First-principles data

Crystal	Case	Method	Remark	Total net spin on gallium atoms [electrons]	Total net spin on phosphorus atoms [electrons]	Total net spin on zinc atoms [electrons]
GaP	Zn-on-Ga substitution paired with a Zn-on-Ga substitution, spin-1/2 center with charge -1 and roughly C_2v symmetry	DD-PBE0 on HSE06 geometries	probably depends on the cell's size	0.08	0.86	0.06